Relaxed structures from a DFT study of the aqueous cleavage of the Ge-Si bond of Ge(OH)2-Si on an edge of a ten-atom cage cut from silicon and capped with H, as on a (100) face, with Si elsewhere (a cluster model of SiGe) by F⁻; 3 further explicit waters

They can include metastable forms and fragments. Learned potentials proposed many of the starting structures.

The reactants' complex (1 F, 1 Ge, 22 H, 5 O and 9 Si atoms, charge -1, singlet), relaxed in B3LYP-D4 in a continuum of water:
38
pbc="F F F"
O 2.199 1.932 1.047
Ge 0.595 1.077 0.921
O -0.125 1.127 2.592
Si -0.765 2.376 -0.564
Si 0.47 2.535 -2.553
Si 0.938 0.386 -3.379
Si -1.101 -0.694 -3.809
Si -2.309 -0.927 -1.81
Si -2.763 1.199 -0.922
Si -1.051 -2.232 -0.316
Si 0.988 -1.172 0.148
Si 2.184 -0.896 -1.853
F 1.429 -0.252 4.109
O -2.377 -0.344 3.029
O 3.568 0.261 2.774
O -0.33 -2.21 3.84
H 2.799 1.392 1.619
H 0.466 0.616 3.226
H -1.02 3.718 0.032
H -0.313 3.287 -3.573
H 1.732 3.282 -2.297
H 1.711 0.518 -4.649
H -1.892 0.098 -4.791
H -0.848 -2.039 -4.399
H -3.603 -1.617 -2.087
H -3.505 1.069 0.362
H -3.617 1.959 -1.876
H -0.781 -3.553 -0.948
H -1.822 -2.468 0.933
H 1.791 -1.936 1.142
H 2.468 -2.223 -2.469
H 3.487 -0.232 -1.574
H -2.818 -0.532 2.187
H -1.616 0.246 2.793
H 2.757 0.01 3.31
H 3.818 -0.546 2.3
H 0.369 -1.517 3.957
H -1.111 -1.698 3.547

The products' complex (1 F, 1 Ge, 22 H, 5 O and 9 Si atoms, charge -1, singlet), relaxed in B3LYP-D4 in a continuum of water:
38
pbc="F F F"
O -2.461 0.213 -1.293
Ge -1.346 -1.065 -1.909
O -1.418 -2.56 -1.051
Si 0.715 -0.009 -2.544
Si 0.393 2.31 -2.375
Si 0.711 3.13 -0.2
Si 2.915 2.596 0.405
Si 3.108 0.27 0.65
Si 2.613 -0.781 -1.392
Si 1.773 -0.354 2.476
Si -0.486 0.125 2.077
Si -0.784 2.366 1.446
F -2.141 -1.408 -3.523
O -4.135 -0.502 0.78
O -3.116 -2.998 0.867
O 0.453 -3.576 0.515
H -3.072 -0.085 -0.574
H -0.961 -0.773 1.002
H 0.897 -0.372 -3.978
H 1.405 2.982 -3.239
H -0.954 2.66 -2.901
H 0.575 4.617 -0.268
H 3.851 3.086 -0.644
H 3.277 3.257 1.69
H 4.526 -0.075 0.966
H 2.533 -2.259 -1.23
H 3.765 -0.502 -2.297
H 2.245 0.437 3.648
H 1.956 -1.795 2.799
H -1.295 -0.149 3.298
H -0.537 3.21 2.651
H -2.189 2.604 1.018
H -3.834 -1.444 0.887
H -5.063 -0.561 0.509
H -2.451 -2.826 0.117
H -2.574 -3.127 1.659
H 1.31 -3.487 0.074
H -0.205 -3.152 -0.113

An intermediate (1 F, 1 Ge, 22 H, 5 O and 9 Si atoms, charge -1, singlet), relaxed in B3LYP-D4 in a continuum of water:
38
pbc="F F F"
O -2.306 -1.138 0.501
Ge -0.563 -0.69 1.177
O -1.149 -0.919 2.911
Si 0.723 -2.405 0.102
Si -0.186 -2.612 -2.053
Si -0.131 -0.53 -3.144
Si 2.114 0.149 -3.286
Si 3.004 0.421 -1.129
Si 2.94 -1.672 -0.067
Si 1.765 2.106 -0.063
Si -0.48 1.464 0.127
Si -1.334 1.162 -2.039
F 1.238 -0.143 2.197
O 0.964 1.874 3.846
O -4.251 0.641 0.92
O -3.064 1.046 3.445
H -2.583 -2.027 0.769
H -0.381 -0.78 3.489
H 0.625 -3.698 0.839
H -1.578 -3.134 -1.992
H 0.615 -3.57 -2.869
H -0.678 -0.692 -4.525
H 2.205 1.432 -4.038
H 2.901 -0.87 -4.037
H 4.425 0.865 -1.253
H 3.62 -1.642 1.254
H 3.707 -2.617 -0.933
H 2.36 2.476 1.247
H 1.85 3.316 -0.935
H -1.278 2.479 0.871
H -1.178 2.413 -2.836
H -2.785 0.834 -2.007
H 1.355 2.642 3.406
H 1.092 1.128 3.203
H -3.541 -0.033 0.718
H -4.124 1.343 0.266
H -2.367 0.361 3.329
H -3.544 1.018 2.588

An intermediate (1 F, 1 Ge, 22 H, 5 O and 9 Si atoms, charge -1, singlet), relaxed in B3LYP-D4 in a continuum of water:
38
pbc="F F F"
O -0.547 -1.713 1.54
Ge 1.204 -1.306 1.485
O 1.603 -0.265 2.886
Si 2.176 -0.577 -0.572
Si 2.154 1.777 -0.695
Si 0.477 2.703 -2.051
Si 0.388 1.439 -4.024
Si -0.475 -0.68 -3.503
Si 1.187 -1.824 -2.309
Si -2.483 -0.481 -2.298
Si -2.19 0.578 -0.216
Si -1.64 2.715 -1.033
F 1.846 -2.912 1.968
O -0.336 1.797 2.598
O 0.73 -1.32 5.214
O -1.561 -2.19 4.03
H -1.074 -1.004 1.065
H 1.317 -0.662 3.757
H 3.586 -1.027 -0.39
H 2.13 2.315 0.69
H 3.482 2.121 -1.282
H 0.95 4.083 -2.378
H 1.735 1.324 -4.654
H -0.505 2.116 -5.008
H -0.668 -1.455 -4.768
H 2.306 -2.175 -3.229
H 0.68 -3.094 -1.718
H -3.441 0.155 -3.262
H -2.987 -1.883 -2.141
H -3.657 0.832 0.088
H -1.561 3.732 0.063
H -2.553 3.329 -2.053
H -0.821 1.374 1.861
H 0.39 1.163 2.777
H 1.273 -2.076 5.486
H -0.114 -1.715 4.876
H -1.755 -3.137 4.096
H -1.245 -2.054 3.101

A reactant or product on its own (1 Ge, 16 H, 2 O and 9 Si atoms, singlet), relaxed in B3LYP-D4 in a continuum of water:
28
pbc="F F F"
O -2.198 -2.727 1.485
Ge -1.916 -1.319 0.348
O -3.516 -1.257 -0.515
Si -0.273 -1.853 -1.322
Si -0.174 -0.021 -2.785
Si 0.356 1.934 -1.593
Si 2.417 1.643 -0.508
Si 2.276 -0.149 1.003
Si 1.761 -2.113 -0.18
Si 0.639 0.331 2.619
Si -1.435 0.696 1.58
Si -1.289 2.433 0.008
H -1.466 -2.836 2.113
H -4.217 -0.875 0.037
H -0.671 -3.104 -2.027
H -1.481 0.137 -3.478
H 0.873 -0.263 -3.816
H 0.453 3.072 -2.554
H 3.48 1.367 -1.514
H 2.782 2.889 0.221
H 3.588 -0.33 1.689
H 2.848 -2.399 -1.156
H 1.662 -3.266 0.757
H 1.04 1.547 3.379
H 0.518 -0.799 3.58
H -2.514 0.94 2.577
H -2.611 2.622 -0.649
H -0.929 3.701 0.702

A reactant or product on its own (1 F, 1 Ge, 17 H, 2 O and 9 Si atoms, singlet), relaxed in B3LYP-D4 in a continuum of water:
30
pbc="F F F"
O 1.586 3.861 -3.28
Ge 1.204 2.83 -1.87
O 0.681 4.114 -0.741
F 2.827 2.36 -1.241
Si -0.105 0.833 -2.158
Si 1.37 -0.927 -1.67
Si 1.819 -1.077 0.64
Si 0.891 -3.107 1.368
Si -1.414 -3.057 0.921
Si -2.402 -1.338 2.177
Si -1.476 0.712 1.506
Si 0.843 0.676 1.861
Si -1.996 1.019 -0.774
H 1.74 3.346 -4.089
H 0.371 3.762 0.11
H -0.473 0.877 -3.599
H 0.738 -2.189 -2.142
H 2.621 -0.71 -2.443
H 3.296 -1.068 0.839
H 1.541 -4.241 0.654
H 1.108 -3.288 2.829
H -2.05 -4.371 1.215
H -1.611 -2.758 -0.525
H -3.876 -1.313 1.971
H -2.136 -1.569 3.624
H -2.083 1.834 2.278
H 1.12 0.476 3.31
H 1.429 1.982 1.452
H -2.961 -0.022 -1.22
H -2.604 2.356 -1.002
